Ni at the (11-23)[1-100] symmetric tilt grain boundary of hcp Ru, solute coverage of one atom per 0.83 nm²
functional: RPBE
remark: only its sign in r2SCAN was checked against measurements
Rice-Wang strengthening energy per solute atom (positive = strengthening, negative = embrittling), solute in its most stable site on either fracture surface: -0.54 eV

P on an Al site at the Al-terminated θ-CuAl2(001)/Ta-terminated WC-type TaN(0001) coincidence interface, one solute per 1.08 nm² of interface, lattice-matched at 3:15 surface cells with a 15° twist, mismatch strain of 0.1% and -3.7% taken up by TaN
functional: RPBE
remark: the same calculation in r2SCAN missed its lab check; an idealized interface, with no sites tried inside the TaN; may depend strongly on the coverage; the conductor would break within itself first; the fracture surfaces are metastable
Rice-Wang ΔW_sep per solute, solute retained on the cleaved CuAl2 surface (< 0 embrittling): -1.07 eV

F-doped Σ13 (510)[001] symmetric tilt grain boundary in bcc W, solute coverage of one atom per 0.77 nm²
functional: RPBE
remark: only its sign in r2SCAN was checked against measurements; the fracture surfaces are metastable
Rice-Wang change in work of separation per solute atom, solute left in its as-cleaved position (negative if embrittling): -3.33 eV

C in an interstitial site at the N-terminated wurtzite-AlN(000-1)/NiAl(110) coincidence interface, one solute per 0.93 nm² of interface, lattice-matched at 8:11 surface cells with a 12.4° twist, mismatch strain of 3.7% and -2.7% taken up by AlN
functional: PBEsol
remark: the same calculation in r2SCAN missed its lab check; an idealized interface, with no sites tried inside the AlN; the conductor would break within itself first
Rice-Wang ΔW_sep per solute, solute retained on the cleaved NiAl surface (< 0 embrittling): 0.11 eV

interfacial Cu at coincident Ir(111)/Ti(0001), 1 solute per 1.02 nm², 16:13 surface unit cell match, twist angle 13.9°, Ti strain 2.7% and 2.7%
functional: r2SCAN
remark: this method missed its lab check; an idealized interface, with no sites tried inside the Ti; the interface's composition is only metastable; a lower structure may exist; the conductor would break within itself first
change in ideal work of separation per segregant atom, Rice-Wang thermodynamic model, segregant on the Ti fracture surface (negative if embrittling): 0.31 eV
W_sep(segregated) − W_sep(clean), solute on the Ti free surface: 0.05 J/m^2

S substituting for Mo at the coincidence interface of tetragonal MoSi2(110) with N-terminated WC-type TaN(0001), one solute atom per 0.71 nm², matched at 4:9 surface cells, rotated by 0.1°, TaN strained by 2.8% and 2.5%
functional: RPBE
remark: the same calculation in r2SCAN missed its lab check; an idealized interface, with no sites tried inside the TaN; the fracture surfaces are metastable
Rice-Wang ΔW_sep per solute, solute retained on the cleaved MoSi2 surface (< 0 embrittling): -2.91 eV

Ni impurity at a coherent Rh(111)–Ru(0001) interface, 1 solute per 0.75 nm², 1:1 surface unit cell match, twist angle 0°, Ru strain -0.6% and -0.6%
functional: RPBE
remark: the same calculation in r2SCAN missed its lab check; an idealized interface, with no sites tried inside the Ru; the conductor would break within itself first
change in ideal work of separation per segregant atom, Rice-Wang thermodynamic model, segregant on the Rh fracture surface (negative if embrittling): -0.06 eV

C at the coincidence interface of Cu(111) with C-terminated 3C-SiC(-1-1-1), one solute per 0.72 nm² of interface, lattice-matched at 13:9 surface cells with a 13.9° twist, mismatch strain of -1.4% and -1.4% taken up by SiC
functional: RPBE
remark: the same calculation in r2SCAN missed its lab check; an idealized interface, with no sites tried inside the SiC
change in ideal work of separation per segregant atom, Rice-Wang thermodynamic model, segregant on the Cu fracture surface (negative if embrittling): 0.41 eV

Co at the coincidence interface of Ir(111) with TiN(001), one solute atom per 1.02 nm², matched at 16:11 surface cells, rotated by 4.3°, TiN strained by 3.6% and 0.3%
functional: RPBE
remark: the same calculation in r2SCAN missed its lab check; an idealized interface, with no sites tried inside the TiN
change in ideal work of separation per segregant atom, Rice-Wang thermodynamic model, segregant on the Ir fracture surface (negative if embrittling): -0.03 eV

interstitial H at the Σ5 (210)[001] symmetric tilt grain boundary in rock-salt TiN, solute coverage of one atom per 0.80 nm²
functional: RPBE
remark: not checked against measurements
Rice-Wang strengthening energy per solute atom (positive = strengthening, negative = embrittling), solute in its most stable site on either fracture surface: -0.45 eV

C_Si at the coincidence-site interface between C54 TiSi2(001) and bcc-Ta(110), one solute atom every 1.18 nm², tantalum strained 1.6% and 0.2% to fit a 6:15 ratio of surface cells at 10.7° rotation, in the setting with a shortest and c longest
functional: PBEsol
remark: the same calculation in r2SCAN missed its lab check; an idealized interface, with no sites tried inside the Ta; a lower, rearranged form isn't counted; the conductor would break within itself first
change in ideal work of separation per segregant atom, Rice-Wang thermodynamic model, segregant on the Ta fracture surface (negative if embrittling): -0.85 eV

W replacing Al at the coincidence heterointerface of RuAl(110) and the N-terminated (111) face of TiN, one solute per 1.64 nm² of interface, lattice-matched at 13:21 surface cells with a 11.3° twist, mismatch strain of 1.7% and -1.2% taken up by TiN
functional: r2SCAN
remark: this method missed its lab check; an idealized interface, with no sites tried inside the TiN; the host has moments that may be an artifact
Rice-Wang ΔW_sep per solute, solute retained on the cleaved RuAl surface (< 0 embrittling): -0.11 eV
change in ideal work of separation per unit area on solute segregation, solute remaining on the RuAl surface: -0.01 J/m^2

Ni substituting for Ir at the Σ3 (111)[1-10] symmetric tilt grain boundary in CsCl-type IrAl, one solute atom per 0.62 nm²
functional: r2SCAN
remark: not checked against measurements; the fracture surfaces are metastable; the host has moments that may be an artifact
Rice-Wang strengthening energy per solute atom (positive = strengthening, negative = embrittling), solute in its most stable site on either fracture surface: -0.83 eV
solute-induced change in work of separation, with the solute at its most stable site on either fracture surface: -0.21 J/m^2
free-surface segregation energy ΔE_seg^FS in IrAl, relative to the solute on a substitutional bulk site, for the most stable site on either fracture surface (negative = segregation favored): -1.09 eV

interstitial C at the Σ11 (113)[1-10] symmetric tilt grain boundary in fluorite CoSi2, one solute atom per 0.94 nm²
functional: r2SCAN
remark: not checked against measurements; it's nearly two separate defects in one place; on the faces it's nearly two separate defects; the host has moments that may be an artifact; the fracture surfaces are metastable
Rice-Wang strengthening energy per solute atom (positive = strengthening, negative = embrittling), solute in its most stable site on either fracture surface: -1.43 eV
solute-induced change in work of separation, with the solute at its most stable site on either fracture surface: -0.24 J/m^2
free-surface segregation energy from its most stable form, which pushes one Co off its site into an interstice, in bulk CoSi2 (negative if bound) (solute at its most stable site on either fracture surface): -2.26 eV

Pd at the coincidence interface of Cu(001) with TiN(001), one solute atom per 0.83 nm², matched at 13:9 surface cells, rotated by 33.7°, TiN strained by 1.5% and 1.5%
functional: PBEsol
remark: the same calculation in r2SCAN missed its lab check; an idealized interface, with no sites tried inside the TiN
Rice-Wang ΔW_sep per solute, solute retained on the cleaved TiN surface (< 0 embrittling): 2.33 eV

V segregant at the N-terminated Cu(111)/WC-type TaN(0001) coincidence interface, one solute per 0.66 nm² of interface, lattice-matched at 4:3 surface cells with a 30° twist, mismatch strain of -0.6% and -0.6% taken up by TaN
functional: RPBE
remark: the same calculation in r2SCAN missed its lab check; an idealized interface, with no sites tried inside the TaN; the two sides sheared, so it depends on the coverage; the fracture surfaces are metastable
change in ideal work of separation per segregant atom, Rice-Wang thermodynamic model, segregant on the Cu fracture surface (negative if embrittling): 2.82 eV

Zn at the Σ13 (510)[001] symmetric tilt grain boundary in fcc Cu, solute coverage of one atom per 0.98 nm²
functional: PBEsol
remark: only its sign in r2SCAN was checked against measurements
Rice-Wang strengthening energy per solute atom (positive = strengthening, negative = embrittling), solute in its most stable site on either fracture surface: -0.13 eV

interfacial P at coincident Rh(111)/Ti(0001), 1 solute per 1.00 nm², 16:13 surface unit cell match, twist angle 13.9°, Ti strain 1.6% and 1.6%
functional: PBEsol
remark: the same calculation in r2SCAN missed its lab check; an idealized interface, with no sites tried inside the Ti; the conductor would break within itself first
change in ideal work of separation per segregant atom, Rice-Wang thermodynamic model, segregant on the Rh fracture surface (negative if embrittling): -0.76 eV

Cl substituting for Si at the coincidence interface of tetragonal MoSi2(110) with bcc Ta(110), one solute atom per 1.06 nm², matched at 3:7 surface cells, rotated by 24.7°, Ta strained by 1.4% and -3.1%
functional: r2SCAN
remark: this method missed its lab check; an idealized interface, with no sites tried inside the Ta; the conductor would break within itself first
change in ideal work of separation per segregant atom, Rice-Wang thermodynamic model, segregant on the Ta fracture surface (negative if embrittling): -4.73 eV
W_sep(segregated) − W_sep(clean), solute on the Ta free surface: -0.71 J/m^2

substitutional W on the Al sublattice at the Σ9 (221)/[1-10] STGB in CsCl-type NiAl, solute coverage of one atom per 0.74 nm²
functional: RPBE
remark: not checked against measurements; the cut leaves faces that lie above the crystal's plain ones
Rice-Wang strengthening energy per solute atom (positive = strengthening, negative = embrittling), solute in its most stable site on either fracture surface: 0.12 eV

Ir at the coincidence interface of Cu(111) with bcc Ta(110), 1 solute per 0.78 nm², 14:10 surface unit cell match, twist angle 10.2°, Ta strain 3.1% and -2.7%
functional: r2SCAN
remark: this method missed its lab check; an idealized interface, with no sites tried inside the Ta; the conductor would break within itself first
change in ideal work of separation per segregant atom, Rice-Wang thermodynamic model, segregant on the Ta fracture surface (negative if embrittling): -0.08 eV
W_sep(segregated) − W_sep(clean), solute on the Ta free surface: -0.02 J/m^2

interstitial C at the coincidence interface of tetragonal MoSi2(110) with O-terminated α-quartz SiO2(0001), one solute per 1.59 nm² of interface, lattice-matched at 9:7 surface cells with a 19° twist, mismatch strain of 4.4% and 4% taken up by SiO2
functional: PBEsol
remark: the same calculation in r2SCAN missed its lab check; an idealized interface, with no sites tried inside the SiO2; the partner has distorted; the conductor would break within itself first; the fracture surfaces are metastable; the bare oxygen-rich face may have a lower form
Rice-Wang ΔW_sep per solute, solute retained on the cleaved MoSi2 surface (< 0 embrittling): -0.09 eV

P substituting for Si at the coincidence interface of C54 TiSi2(001) with Ta-terminated WC-type TaN(0001), one solute atom per 1.38 nm², matched at 7:19 surface cells, rotated by 4.2°, TaN strained by -1.2% and -1.8%, with a the shortest axis and c the longest
functional: PBEsol
remark: the same calculation in r2SCAN missed its lab check; an idealized interface, with no sites tried inside the TaN; the conductor would break within itself first
Rice-Wang ΔW_sep per solute, solute retained on the cleaved TiSi2 surface (< 0 embrittling): 0.51 eV

Cl substituting for Al at the coincidence interface of Al3Sc(111) with N-terminated wurtzite AlN(000-1), one solute atom per 1.16 nm², matched at 4:13 surface cells, rotated by 13.9°, AlN strained by 3.2% and 3.2%
functional: PBEsol
remark: the same calculation in r2SCAN missed its lab check; an idealized interface, with no sites tried inside the AlN; the conductor would break within itself first; the fracture surfaces are metastable; includes a transfer of charge that parted faces wouldn't have
Rice-Wang ΔW_sep per solute, solute retained on the cleaved AlN surface (< 0 embrittling): -0.59 eV